DFT results

When Mo2W2Te7Se (Pm, monoclinic) is calculated with r2SCAN+SOC (remark: doubtful: it includes the strain energy of another functional's geometry), the formation energy referenced to the P-6m2 phases of WMoSe4 and WMoTe4 is 13.51 meV atom⁻¹.